Calculated properties

r2SCAN+rVV10 with HSE06 band edges predicts that CaTiO3 (100) (Pnma) on a TiO2 (100) (P42/mnm) substrate has a VBM of CaTiO3 relative to TiO2 of -0.830 eV and a CBM of CaTiO3 relative to TiO2 of -0.278 eV.

r2SCAN+rVV10 gives I4/mmm In(110) on R-3 Mo3Te4(10-11) a W_sep of 0.885 J m⁻², a shortest film–substrate distance of 2.94 angstrom and a contact potential difference of -0.973 eV.

r²SCAN predicts that Hf4GaC2 (0 0 1) (space group Cmcm, no. 63) has a surface energy γ of 2.17 J m⁻².

r2SCAN+rVV10 gives HfTe5 (010) (Cmcm) deposited on W (110) (Im-3m) a W_sep of 1.56 J m⁻², a shortest film–substrate distance of 2.68 angstrom and a contact potential difference of -0.545 eV.

r2SCAN+rVV10 gives MoTeSe on Mo0.75W0.25Se2 a binding energy per unit area of 17.4 meV Å⁻², an interlayer distance d of 3.52 angstrom and an interface dipole potential step of 0.0282 eV.

r2SCAN+rVV10 with HSE06 band edges predicts that an ErMg (110) (Pm-3m)/MgSc2S4 (110) (Fd-3m) stack (remark: this method failed a lab check: a barrier's change between two metals on one substrate; 4f levels left out) has an E_c − E_F at the interface of 0.183 eV and an E_F − E_v at the interface of 2.43 eV.

r2SCAN+rVV10 with HSE06 band edges predicts that CaNb2O6 (100) (Pbcn) on a CuBSe2 (101) (I-42d) substrate has a VBM of CaNb2O6 relative to CuBSe2 of -2.95 eV and a CBM of CaNb2O6 relative to CuBSe2 of -0.0128 eV.

r2SCAN+rVV10 predicts that Fm-3m TaN(100) on Im-3m Cr(100) has a W_sep of 3.68 J m⁻², a shortest film–substrate distance of 1.94 angstrom and a contact potential difference of 0.263 eV.

r2SCAN with HSE06 band edges gives NbSi2 on CdS(0001) (remark: this method failed a lab check: a barrier's change between two contacts on one III–V crystal; this method failed a lab check: a barrier's change between two nitrides or other such compounds on Si or Ge) an E_c − E_F at the interface of -0.177 eV and an E_F − E_v at the interface of 2.34 eV.

HSE06 + spin-orbit coupling gives In0.1875Al0.6875Ga0.125As/Al0.875Ga0.125As0.8125P0.1875 on GaAs(001) a CBM of Al0.875Ga0.125As0.8125P0.1875 relative to In0.1875Al0.6875Ga0.125As of -0.145 eV, a VBM of In0.1875Al0.6875Ga0.125As relative to Al0.875Ga0.125As0.8125P0.1875 of 0.251 eV, a computed band gap of In0.1875Al0.6875Ga0.125As of 1.84 eV and a computed band gap of Al0.875Ga0.125As0.8125P0.1875 of 1.95 eV.

r2SCAN+rVV10 predicts that InP (110) (F-43m) deposited on Ba2CaWO6 (112) (I4/m) has a W_sep of 0.876 J m⁻², a shortest film–substrate distance of 2.12 angstrom and an interfacial dipole energy of 1.28 eV.

r2SCAN+rVV10 with HSE06 band edges predicts that a Sc2C (0001) (P-3m1)/AgAlSe2 (101) (I-42d) stack (remark: this method failed a lab check: a barrier's change between two metals on one substrate) has an E_c − E_F at the interface of 0.447 eV and an E_F − E_v at the interface of 1.87 eV.